{"formula": "S substituting for Si at the coincidence interface of B20 CoSi(001) with O-terminated α-quartz SiO2(0001)", "case": "substituting for Si 1.3 Å from the interface plane, one solute atom per 1.54 nm², matched at 8:7 surface cells, rotated by 0°, SiO2 strained by 2.9% and 1.8%", "xc": "r2SCAN", "remark": "not checked against measurements; an idealized interface, with no sites tried inside the SiO2; the partner has distorted; the host has moments that may be an artifact; the interface was relaxed in a higher electronic state", "solute segregation energy, referenced to a substitutional site in bulk CoSi (negative values favour segregation) [eV]": -2.21}